First-principles data

tetragonal Fe2Co4SiAs [P4/mmm] was studied in r2SCAN, where its maximum local magnetic moment equals 3.17 μB, its magnetisation μ0M equals 1.63 T, its absolute value of the spin polarization at EF equals 18 % and its FM stabilisation energy against the most favourable competing order equals 191 meV per magnetic atom.